NaPd6InO8 (#200)
functional: r2SCAN
minimum Pd–O interatomic distance: 2.03 Å
minimum In–O interatomic distance: 2.35 Å
minimum Na–O interatomic distance: 2.62 Å